Calculated properties

Within PBEsol on r2SCAN+rVV10 geometries, an isolated slab with 5 metal-atom layers built from bulk ferroelectric Pca21 HfO2 in the (111) orientation (polar axis [001], H2O-covered surfaces (6 H2O/45 Å² each)) (remark: the same calculation in r2SCAN+rVV10 missed its lab check; includes the effect of the field from its faces' net charge) is found to have a reaction energy per H2O taken up by the bare film (negative if exothermic) of -1.007 eV.
Within PBEsol on r2SCAN+rVV10 geometries, an isolated slab with 6 metal-atom layers built from bulk ferroelectric Pca21 ZrO2 in the (001) orientation (polar axis ∥ c, O→N substitution on the (+) face and H⁺ added on the (−) face, 1 each per cell (27 Å²)) (remark: not checked against measurements; rough, as the bare film leaves this phase) is found to have a reaction energy ΔE_r of the bare film with NH3, releasing H2O, per pair of charges placed on the faces (negative if exothermic) of 1.830 eV.